First-principles data

formula	symmetry	case	method	remark	result
ordered Ac<sub>2</sub>Se<sub>1.5</sub>S<sub>0.5</sub>Te	Cm	+1% uniaxial strain along [010], other dimensions held	GGA-PBEsol	-	ΔE vs. the undeformed cell 0.804 meV atom⁻¹; uniaxial stress (tension positive) 0.756 GPa
chalcopyrite-type ZGP	-	+1% biaxial strain in the (110) plane	GGA-PBEsol	-	ΔE vs. the undeformed cell 2.190 meV atom⁻¹; average in-plane stress (σ<sub>xx</sub> + σ<sub>yy</sub>)/2 (tensile > 0) 1.761 GPa
gallium tantalate (GaTaO<sub>4</sub>)	Cmmm	+1% uniaxial strain along [100]	rSCAN	-	ΔE vs. the undeformed cell 1.691 meV atom⁻¹; uniaxial stress (tension positive) 5.632 GPa
Zn2GaAl3O8	R-3m	+2.4% biaxial strain in the (0001) plane	r2SCAN+D4	-	ΔE vs. the undeformed cell 14.42 meV atom⁻¹; average in-plane stress (σ<sub>xx</sub> + σ<sub>yy</sub>)/2 (tensile > 0) 9.744 GPa
Sc2AlN3	Immm	-0.5% uniaxial strain along [001]	r²SCAN	-	ΔE vs. the undeformed cell 0.407 meV atom⁻¹; uniaxial stress (tension positive) -2.211 GPa
MgZn3S3Se	Amm2	-3% biaxial strain in the (001) plane	PET-OMAD-S (machine-learned potential)	-	ΔE vs. the undeformed cell 9.076 meV atom⁻¹; average in-plane stress (σ<sub>xx</sub> + σ<sub>yy</sub>)/2 (tensile > 0) -2.404 GPa
chalcopyrite BeGeN<sub>2</sub>	-	+1.6% biaxial strain in the (100) plane, other dimensions held	PET-MAD-S 1.6 (machine-learned potential)	-	ΔE vs. the undeformed cell 6.786 meV atom⁻¹; average in-plane stress (σ<sub>xx</sub> + σ<sub>yy</sub>)/2 (tensile > 0) 7.140 GPa
2H-WSe2	P63/mmc	-1.5% uniaxial strain along [11-20]	GFN1-xTB (tight binding)	-	ΔE vs. the undeformed cell 2.462 meV atom⁻¹; uniaxial stress (tension positive) -2.856 GPa
monoclinic WO3	P21/c	-1% uniaxial strain along [100]	PET-OMat-S (machine-learned potential)	doubtful	ΔE vs. the undeformed cell 0.820 meV atom⁻¹; uniaxial stress (tension positive) -1.560 GPa
Rb<sub>2</sub>SrCd<sub>2</sub>S<sub>4</sub>	C2/m	-2% biaxial strain in the (001) plane	PET-OMAD-S (machine-learned potential)	-	ΔE vs. the undeformed cell 4.615 meV atom⁻¹; average in-plane stress (σ<sub>xx</sub> + σ<sub>yy</sub>)/2 (tensile > 0) -1.368 GPa
CuAgB2S4	I-4	-1.2% biaxial strain in the (100) plane	PET-OMat-S+D3(BJ) (machine-learned potential)	-	ΔE vs. the undeformed cell 1.860 meV atom⁻¹; average in-plane stress (σ<sub>xx</sub> + σ<sub>yy</sub>)/2 (tensile > 0) -1.731 GPa
BaTa2As2O11	R-3m	+2.4% biaxial strain in the (11-20) plane	r²SCAN	-	ΔE vs. the undeformed cell 7.951 meV atom⁻¹; average in-plane stress (σ<sub>xx</sub> + σ<sub>yy</sub>)/2 (tensile > 0) 3.297 GPa
Hg<sub>2</sub>MgZn<sub>3</sub>S<sub>6</sub>	Cm	+6.75% shear strain between [001] and [010]	PET-OMat-S (machine-learned potential)	-	ΔE vs. the undeformed cell 6.913 meV atom⁻¹; shear stress component 1.421 GPa
Ba<sub>3</sub>MoO<sub>6</sub>	C2/m	+1.5% biaxial strain in the (001) plane, other dimensions held	r²SCAN	-	ΔE vs. the undeformed cell 4.805 meV atom⁻¹; average in-plane stress (σ<sub>xx</sub> + σ<sub>yy</sub>)/2 (tensile > 0) 2.933 GPa
PbCl2	P21/m	+1% biaxial strain in the (100) plane	r²SCAN	-	ΔE vs. the undeformed cell 0.596 meV atom⁻¹; average in-plane stress (σ<sub>xx</sub> + σ<sub>yy</sub>)/2 (tensile > 0) 0.310 GPa
scheelite-type barium molybdate	I4<sub>1</sub>/a	+2.4% uniaxial strain along [100]	SevenNet-0 (machine-learned potential)	-	ΔE vs. the undeformed cell 1.420 meV atom⁻¹; uniaxial stress (tension positive) 1.102 GPa